Calculated properties

* Ru deposition on an Ru(0001) substrate by thermal ALD with sequential exposures to Ru(MeNC(Me)NMe)2(CO)$_2$ and N$_2$O, doses: 10 Pa for 2 s then 100 Pa for 10 s, with 5 s purges, Me-amd: N,N'-dimethylacetamidinate: a mean-field microkinetic model on RPBE//rev-vdW-DF2 (worse than guessing on published processes) (remark: this model missed its lab check; the precursor already loosens a ligand as it lands; the model has no sink for the precursor's carbon, so any that stays limits growth; no growth of Ru; that may be false, as this functional puts deposition too far uphill) net Ru growth per cycle at 300 °C 0.018 atoms/nm², net Ru growth per cycle at 400 °C 0.068 atoms/nm²